1. gas-phase reaction TeH(OSiMe3) → TeH + OSiMe3: a collision-limit estimate on PBE0-D3(BJ) (remark: not checked against measurements; spin-orbit coupling is treated only roughly) upper-limit estimate of log10(k$_{∞}$ / s⁻¹) at T = 200 °C -10.0, upper-limit estimate of log10(k$_{∞}$ / s⁻¹) at T = 300 °C -5.2, upper-limit estimate of log10(k$_{∞}$ / s⁻¹) at T = 400 °C -1.8
2. the gas-phase reaction W(NtBu)2(NH2)2 → W(NtBu)2(NH2) + NH2: a collision-limit estimate on ωB97M-V//PBE0-D3(BJ) (remark: not checked against measurements) upper-limit estimate of log10(k$_{∞}$ / s⁻¹) at T = 200 °C -24.6, upper-limit estimate of log10(k$_{∞}$ / s⁻¹) at T = 300 °C -17.1, upper-limit estimate of log10(k$_{∞}$ / s⁻¹) at T = 400 °C -11.9
3. gas-phase reaction ZrCp2(OH)2 → ZrCp2(OH) + OH: a collision-limit estimate on CCSD(T)//PBE0-D3(BJ) (remark: not checked against measurements) upper-limit estimate of log10(k$_{∞}$ / s⁻¹) at T = 200 °C -29.7, upper-limit estimate of log10(k$_{∞}$ / s⁻¹) at T = 300 °C -21.3, upper-limit estimate of log10(k$_{∞}$ / s⁻¹) at T = 400 °C -15.4
4. gas-phase reaction BCl2(dmae) → BCl2 + dmae, dmae: 2-dimethylaminoethoxo: a collision-limit estimate on ωB97M-V//PBE0-D3(BJ) (remark: not checked against measurements) upper-limit estimate of log10(k$_{∞}$ / s⁻¹) at T = 200 °C -48.1, upper-limit estimate of log10(k$_{∞}$ / s⁻¹) at T = 300 °C -36.0, upper-limit estimate of log10(k$_{∞}$ / s⁻¹) at T = 400 °C -27.5
5. gas-phase reaction Sr(guan)2 → Sr(guan) + guan, guan: N,N'-diisopropyl-2-dimethylamidoguanidinato: a collision-limit estimate on ωB97M(2)//PBE0-D3(BJ) (remark: not checked against measurements) upper-limit estimate of log10(k$_{∞}$ / s⁻¹) at T = 200 °C -21.8, upper-limit estimate of log10(k$_{∞}$ / s⁻¹) at T = 300 °C -14.2, upper-limit estimate of log10(k$_{∞}$ / s⁻¹) at T = 400 °C -8.9
6. gas-phase reaction [ZnMe(OH)]2 → 2 ZnMe(OH): a collision-limit estimate on PBE0-D3(BJ) (remark: not checked against measurements) upper-limit estimate of log10(k$_{∞}$ / s⁻¹) at T = 200 °C 3.3, upper-limit estimate of log10(k$_{∞}$ / s⁻¹) at T = 300 °C 5.8, upper-limit estimate of log10(k$_{∞}$ / s⁻¹) at T = 400 °C 7.6
7. gas-phase reaction HfCl3(SH) → HfCl3 + SH: a collision-limit estimate on PBE0-D3(BJ) (remark: not checked against measurements) upper-limit estimate of log10(k$_{∞}$ / s⁻¹) at T = 200 °C -25.5, upper-limit estimate of log10(k$_{∞}$ / s⁻¹) at T = 300 °C -18.1, upper-limit estimate of log10(k$_{∞}$ / s⁻¹) at T = 400 °C -12.9
8. the gas-phase reaction NbI2 → NbI + I: a collision-limit estimate on PBE0-D3(BJ) (remark: not checked against measurements) upper-limit estimate of log10(k$_{∞}$ / s⁻¹) at T = 200 °C -21.5, upper-limit estimate of log10(k$_{∞}$ / s⁻¹) at T = 300 °C -14.9, upper-limit estimate of log10(k$_{∞}$ / s⁻¹) at T = 400 °C -10.4
9. gas-phase reaction ReCl4 → ReCl3 + Cl: a collision-limit estimate on PBE0-D3(BJ) (remark: not checked against measurements; a ground state's spin is unsure) upper-limit estimate of log10(k$_{∞}$ / s⁻¹) at T = 200 °C -17.5, upper-limit estimate of log10(k$_{∞}$ / s⁻¹) at T = 300 °C -11.4, upper-limit estimate of log10(k$_{∞}$ / s⁻¹) at T = 400 °C -7.2
10. the gas-phase reaction SnCl3(NEt2) → SnCl3 + NEt2: a collision-limit estimate on ωB97M-V//PBE0-D3(BJ) (remark: not checked against measurements) upper-limit estimate of log10(k$_{∞}$ / s⁻¹) at T = 200 °C -7.4, upper-limit estimate of log10(k$_{∞}$ / s⁻¹) at T = 300 °C -2.7, upper-limit estimate of log10(k$_{∞}$ / s⁻¹) at T = 400 °C 0.6
11. gas-phase reaction SiH3(hfac) → SiH3 + hfac, hfac: hexafluoroacetylacetonato: a collision-limit estimate on ωB97M(2)//PBE0-D3(BJ) (remark: not checked against measurements) upper-limit estimate of log10(k$_{∞}$ / s⁻¹) at T = 200 °C -25.7, upper-limit estimate of log10(k$_{∞}$ / s⁻¹) at T = 300 °C -17.8, upper-limit estimate of log10(k$_{∞}$ / s⁻¹) at T = 400 °C -12.3
12. gas-phase reaction Ta(iPr)F4 → TaF4 + iPr: a collision-limit estimate on ωB97M(2)//PBE0-D3(BJ) (remark: not checked against measurements) upper-limit estimate of log10(k$_{∞}$ / s⁻¹) at T = 200 °C -10.5, upper-limit estimate of log10(k$_{∞}$ / s⁻¹) at T = 300 °C -5.3, upper-limit estimate of log10(k$_{∞}$ / s⁻¹) at T = 400 °C -1.7
13. gas-phase reaction GaH3(AsH3) → GaH3 + AsH3: a collision-limit estimate on ωB97M(2)//PBE0-D3(BJ) (remark: not checked against measurements) upper-limit estimate of log10(k$_{∞}$ / s⁻¹) at T = 200 °C 11.8, upper-limit estimate of log10(k$_{∞}$ / s⁻¹) at T = 300 °C 12.5, upper-limit estimate of log10(k$_{∞}$ / s⁻¹) at T = 400 °C 12.9
14. gas-phase reaction Zr(NMe2) → Zr + NMe2: a collision-limit estimate on PBE0-D3(BJ) (remark: not checked against measurements; a ground state's spin is unsure; spin-orbit coupling is treated only roughly) upper-limit estimate of log10(k$_{∞}$ / s⁻¹) at T = 200 °C -20.2, upper-limit estimate of log10(k$_{∞}$ / s⁻¹) at T = 300 °C -13.7, upper-limit estimate of log10(k$_{∞}$ / s⁻¹) at T = 400 °C -9.2
15. gas-phase reaction SbH2(tBu) → SbH2 + tBu: a collision-limit estimate on PBE0-D3(BJ) (remark: not checked against measurements) upper-limit estimate of log10(k$_{∞}$ / s⁻¹) at T = 200 °C -2.1, upper-limit estimate of log10(k$_{∞}$ / s⁻¹) at T = 300 °C 1.5, upper-limit estimate of log10(k$_{∞}$ / s⁻¹) at T = 400 °C 4.1
16. gas-phase reaction Ti(vinyl)(OMe)3 → Ti(OMe)3 + vinyl: a collision-limit estimate on ωB97M-V//PBE0-D3(BJ) (remark: not checked against measurements) upper-limit estimate of log10(k$_{∞}$ / s⁻¹) at T = 200 °C -8.3, upper-limit estimate of log10(k$_{∞}$ / s⁻¹) at T = 300 °C -3.2, upper-limit estimate of log10(k$_{∞}$ / s⁻¹) at T = 400 °C 0.3